Calculated properties

HSE gives the (100) surface of NbPd4 in I4/m (9.4 Å film) an electronic DOS in a window of about ±0.2 eV centered on the Fermi energy of 0.467 states/eV per atom. mBEEF gives a (100)-oriented slab of GaInYN3 (roughly 11 angstroms thick, using the ordered phase's crystallographic axes, outermost nitrogen atoms replaced by arsenic) an electronic DOS in a window of about ±0.2 eV centered on the Fermi energy of 0.086 states/eV per atom. OFR2 predicts that RuYSi (100) in P4/nmm (18.7 Å thick film) has an electronic DOS in a window of about ±0.2 eV centered on the Fermi energy of 0.745 states/eV per atom. LDA predicts that Ir2SrAs2 (100) in I4/mmm (4.0 Å thick film) has an electronic DOS in a window of about ±0.2 eV centered on the Fermi energy of 0.935 states/eV per atom. r²SCAN predicts that ScBaSi (100) in P4/nmm (11.9 Å thick film) has an electronic DOS in a window of about ±0.2 eV centered on the Fermi energy of 1.009 states/eV per atom. r²SCAN predicts that the (11-20) surface of Co3Cu in R-3m (7.4 Å film) has an electronic DOS in a window of about ±0.2 eV centered on the Fermi energy of 0.778 states/eV per atom, a spin polarization near the Fermi level of -55.87 % and a largest atomic spin magnetic moment of 2.080 μ_B. GGA-PBEsol predicts that FeMn2B2 (101) in P4/mbm (5.1 Å thick film) has an electronic DOS in a window of about ±0.2 eV centered on the Fermi energy of 0.794 states/eV per atom, a spin polarization near the Fermi level of 16.24 % and a largest atomic spin magnetic moment of 2.946 μ_B. GGA-PBEsol predicts that Ga2AgLa2 (100) in P4/mbm (10.6 Å thick film) has an electronic DOS in a window of about ±0.2 eV centered on the Fermi energy of 0.924 states/eV per atom. r²SCAN gives Ti2PBi (11-20) in P63/mmc (9.1 Å thick film) an electronic DOS in a window of about ±0.2 eV centered on the Fermi energy of 0.540 states/eV per atom. PBEsol+SOC predicts that InRh2Np2 in P4/mbm has an electronic DOS in a window of about ±0.2 eV centered on the Fermi energy of 2.225 states/eV per atom, a largest atomic spin magnetic moment of 2.794 μ_B and a largest orbital moment magnitude on any atom of 2.661 μ_B. r²SCAN gives Pd2SrSb (100) in Pnma (11.6 Å thick film) an electronic DOS in a window of about ±0.2 eV centered on the Fermi energy of 0.531 states/eV per atom. r²SCAN gives AlPtCa (100) in P4/nmm (8.4 Å thick film) an electronic DOS in a window of about ±0.2 eV centered on the Fermi energy of 0.456 states/eV per atom. GGA-PBEsol gives AlB2-type UB2 (10-11) (11.0 Å thick film) an electronic DOS in a window of about ±0.2 eV centered on the Fermi energy of 1.254 states/eV per atom. GGA-PBEsol gives RhTi2N in R-3m an electronic DOS in a window of about ±0.2 eV centered on the Fermi energy of 0.799 states/eV per atom and an average v_F of 3.013 10⁵ m/s. r²SCAN predicts that Cu2Y3 (110) in Cmmm (12.7 Å thick film) has an electronic DOS in a window of about ±0.2 eV centered on the Fermi energy of 1.002 states/eV per atom. HSE gives the (001) surface of Zr5C4N in Immm (16.4 Å film) an electronic DOS in a window of about ±0.2 eV centered on the Fermi energy of 0.174 states/eV per atom. SOGGA predicts that PdIrLa2 in Fm-3m has an electronic DOS in a window of about ±0.2 eV centered on the Fermi energy of 0.645 states/eV per atom and an average v_F of 5.289 10⁵ m/s. PBEsol+SOC gives a (110)-oriented slab of IrSr2 (ca. 8 Å thick, outermost iridium exchanged for rhodium) an electronic DOS in a window of about ±0.2 eV centered on the Fermi energy of 0.868 states/eV per atom. HSE gives Cu2IrMg4 (0001) in R-3m (21.1 Å thick film) an electronic DOS in a window of about ±0.2 eV centered on the Fermi energy of 0.425 states/eV per atom. LDA gives W4V5Nb in P4/mmm an electronic DOS in a window of about ±0.2 eV centered on the Fermi energy of 0.993 states/eV per atom. TM gives the (100) surface of Ti3Ga in Pmmn (9.2 Å film) an electronic DOS in a window of about ±0.2 eV centered on the Fermi energy of 1.188 states/eV per atom. r²SCAN predicts that Ti4GeSi (101) in P4/mcc (7.7 Å thick film) has an electronic DOS in a window of about ±0.2 eV centered on the Fermi energy of 0.819 states/eV per atom. GGA-PBEsol predicts that NiPdSrSb2 (100) in P4/nmm (4.5 Å thick film) has an electronic DOS in a window of about ±0.2 eV centered on the Fermi energy of 0.693 states/eV per atom. r²SCAN predicts that CoNb (10-10) in P63/mmc (8.6 Å thick film) has an electronic DOS in a window of about ±0.2 eV centered on the Fermi energy of 1.153 states/eV per atom. LDA predicts that Sn2Pd4ScY in R-3m has an electronic DOS in a window of about ±0.2 eV centered on the Fermi energy of 0.506 states/eV per atom. BEEF-vdW predicts that Ru2Cr (001) in C2/m (18.1 Å thick film) has an electronic DOS in a window of about ±0.2 eV centered on the Fermi energy of 1.110 states/eV per atom, a spin polarization near the Fermi level of 5.09 % and a largest atomic spin magnetic moment of 2.040 μ_B. r²SCAN predicts that LaSrO4 (010) in Cm (6.1 Å thick film) has an electronic DOS in a window of about ±0.2 eV centered on the Fermi energy of 1.230 states/eV per atom. GGA-PBEsol gives the (11-20) surface of Hf4C2SiGe in P-6m2 (4.9 Å film) an electronic DOS in a window of about ±0.2 eV centered on the Fermi energy of 0.723 states/eV per atom. LDA predicts that the (11-20) surface of V2GaC in P63/mmc (5.8 Å film) has an electronic DOS in a window of about ±0.2 eV centered on the Fermi energy of 0.616 states/eV per atom. r²SCAN gives a (10-10) film of Sc2Co3Al (about 9 Å thick (on the ordered crystal's own axes), with Fe for the outermost Co) an electronic DOS in a window of about ±0.2 eV centered on the Fermi energy of 0.741 states/eV per atom, a spin polarization near the Fermi level of -23.56 % and a largest atomic spin magnetic moment of 2.803 μ_B. PBEsol+SOC predicts that MnFeAl2 in I-4m2 has an electronic DOS in a window of about ±0.2 eV centered on the Fermi energy of 0.742 states/eV per atom, a largest atomic spin magnetic moment of 2.477 μ_B and a largest orbital moment magnitude on any atom of 0.061 μ_B. GGA-PBEsol gives Al2Ag4Mg (0001) in R-3m (6.9 Å thick film) an electronic DOS in a window of about ±0.2 eV centered on the Fermi energy of 0.296 states/eV per atom.